{"formula": "ThOHCl", "sg": "R-3m", "case": "2D sheet, 2 layers thick", "xc": "TM", "electron affinity [eV]": 3.93}